Simulation summary

* TbScO3 [Pnma], at 300 K: DFT-r2SCAN cubic force at classical thermal amplitudes (% of harmonic) 14, percentage contribution of four-phonon processes to the scattering of heat-carrying phonons 15, percentage of κ_lat carried by phonon coherences 13